Compound & System & Method & Remark & Result \\
\hline
gas-phase ion-pair formation e⁻ + MeCN → CMe⁻ + N⁺ + e⁻ & parent molecule: acetonitrile & PBE0-D3(BJ)//ωB97X-D3(BJ) & not checked against measurements & thermochemical threshold energy at 0 K 23.29 eV \\
bare Ru(0001) surface relative to amorphous SiO$_{2}$ with 4.1 OH nm⁻² & initial uptake of pentakis(dimethylamido)tantalum after the inhibitor bis(dimethylamino)dimethylsilane (100 Pa; a full layer wherever it stays), precursor supplied at 10 Pa & transition-state theory on rev-vdW-DF2//r2SCAN+rVV10 (no better than guessing on published processes) & this method missed its lab check on sticking probabilities; first steps on ideal surfaces, not a film's selectivity; one patch of a glass that a learned potential made; the slab has a lower form; this approach missed its lab check on selectivity; uptake on Ru(0001) may be too high; uptake on SiO2 may be too high & log10 of the uptake rate on Ru(0001) over that on SiO2 (150 °C) -3.5; log10 of the uptake rate on Ru(0001) over that on SiO2 (250 °C) -2.9 \\